Ba2Tl2O5 in Ima2; r2SCAN meta-GGA (remark: without LO-TO splitting); highest Γ-point phonon frequency: 576 cm^-1
Al5As3O3 in Pmm2; r2SCAN meta-GGA (remark: without LO-TO splitting); highest Γ-point phonon frequency: 1090 cm^-1
MoCo in P4/mmm, on the lattice of MoIr; DFT (PBEsol) (remark: without LO-TO splitting); highest Γ-point phonon frequency: 127 cm^-1
wurtzite BeS in P63mc, 1.5 GPa; r2SCAN meta-GGA (remark: without LO-TO splitting); highest Γ-point phonon frequency: 616 cm^-1
tetra-auricupride (CuAu), uniaxial strain ε = +2% along [100]; DFT (PBEsol) (remark: without LO-TO splitting); highest Γ-point phonon frequency: 203 cm^-1
Hf2ZrTa3Fe6 in Cmmm; r2SCAN meta-GGA (remark: without LO-TO splitting); highest Γ-point phonon frequency: 248 cm^-1
ordered MgZn0.5Cd0.5PtO4 in Imm2, uniaxial strain ε = -0.5% along [010]; r2SCAN meta-GGA (remark: without LO-TO splitting); highest Γ-point phonon frequency: 688 cm^-1
ordered Rb1.5K0.5O in P-4m2; PET-OMat-S (machine-learned potential) (remark: without LO-TO splitting); highest Γ-point phonon frequency: 271 cm^-1
ordered In0.5Ga0.25Al0.25P0.75Sb0.25 in Cm, biaxially strained by +1% in the (001) plane; DFT (PBEsol) (remark: without LO-TO splitting); highest Γ-point phonon frequency: 377 cm^-1
hcp Cd in P63/mmc; DFT (PBEsol) (remark: doubtful: it relaxed to a cell whose proportions differ from the given one's by over 8%; without LO-TO splitting); highest Γ-point phonon frequency: 116 cm^-1
ordered Ga0.2In0.8As0.6P0.4 in R3m; SG4 (remark: without LO-TO splitting); highest Γ-point phonon frequency: 320 cm^-1
VTiGe in P4/nmm; PET-MAD-S 1.6 (machine-learned potential) (remark: without LO-TO splitting); highest Γ-point phonon frequency: 304 cm^-1